ωB97M-V//ωB97X-D3(BJ) predicts that the gas-phase dissociative ionization e⁻ + GeHMeCl → GeHCl + CH3⁺ + 2 e⁻ (remark: not checked against measurements) has a thermodynamic energy threshold E$_{thr}$ at 0 K of 11.45 eV.
PBE0-D3(BJ)//ωB97X-D3(BJ) predicts that TeOF$_2$⁻ formation by electron attachment to gas-phase TeOF$_3$ with loss of a neutral fluorine atom (remark: not checked against measurements) has a thermodynamic energy threshold E$_{thr}$ at 0 K of -0.22 eV.
r2SCAN-D4//ωB97X-D3(BJ) gives the gas-phase ion-pair formation e⁻ + SbCl3(PH3) → SbCl2(PH3)⁺ + Cl⁻ + e⁻ (remark: not checked against measurements) a thermodynamic energy threshold E$_{thr}$ at 0 K of 6.61 eV.
B2GP-PLYP-D3(BJ)//ωB97X-D3(BJ) gives the gas-phase dissociative ionization e⁻ + Mo(iPrCp)2H2 → Mo(iPrCp)H2 + iPrCp⁺ (rearranged) + 2 e⁻ (remark: not checked against measurements) a thermodynamic energy threshold E$_{thr}$ at 0 K of 12.55 eV.